DFT results

Compound	Space group	Case	Theory	Remark	Defect formation energy [eV]
NaCuClI	P3m1	neutral chlorine-on-iodine antisite defect (ClI), 36-atom supercell, elemental reference states	SevenNet-0 (machine-learned potential)	-	-0.31
ordered In$_{0.5}$Ga$_{0.5}$P$_{0.75}$As$_{0.25}$	Pm	neutral indium-on-gallium antisite defect (InGa) (site 2 of 4), 32-atom supercell, elemental reference states	GGA-PBEsol	-	0.36
CaSn3Se4	Cmmm	neutral Sn vacancy (site 2 of 2), 32-atom cell, from the pure elements	SOGGA	-	1.17
MnAu$_{5}$Cu intermetallic	P4/mmm	neutral missing manganese atom (VMn), 28-atom supercell, elemental reference states	HSE06	doubtful: it includes the strain energy of another functional's geometry	1.19
Ni4AuGa3	P4/mmm	neutral Au vacancy, 32-atom cell, from the pure elements	r²SCAN+rVV10	doubtful: it includes the strain energy of another functional's geometry	1.42
ordered K$_{0.5}$Na$_{0.5}$SnCl$_{3}$	R3	neutral sodium-on-tin antisite defect (NaSn) (6-fold site), 30-atom supercell, elemental reference states	LDA	doubtful: it includes the strain energy of another functional's geometry	-0.97
Pt$_{5}$InBi intermetallic	P4/mmm	neutral missing platinum atom (VPt) (10-fold site), 28-atom supercell, elemental reference states	optB88-vdW	doubtful: it includes the strain energy of another functional's geometry	0.44
Ti5Ge2Si	Fmmm	neutral Ge-on-Ti antisite (14-fold site), 32-atom cell, from the pure elements	r²SCAN+SOC	doubtful: it includes the strain energy of another functional's geometry	2.13
vanadium hafnium tantalum carbide (VHf$_{2}$TaC$_{4}$)	R-3m	neutral missing vanadium atom (Va$_{V}$), 32-atom supercell, elemental reference states	AM05	doubtful: it includes the strain energy of another functional's geometry	6.86
Ba4MnTaO8	Cmmm	neutral Ba vacancy (site 1 of 2), 28-atom cell, from the pure elements	GGA-PBEsol	doubtful: the cell isn't fully relaxed	4.94
ordered GaP$_{0.5}$Sb$_{0.5}$	P1	neutral missing antimony atom (VSb) (site 2 of 3), 24-atom supercell, elemental reference states	HSE06	doubtful: it includes the strain energy of another functional's geometry	2.77
titanium niobium aluminum carbide (Ti$_{3}$NbAl$_{2}$C$_{2}$)	P3m1	neutral missing titanium atom (VTi) (site 2 of 3), 32-atom supercell, elemental reference states	LDA	doubtful: it includes the strain energy of another functional's geometry	6.17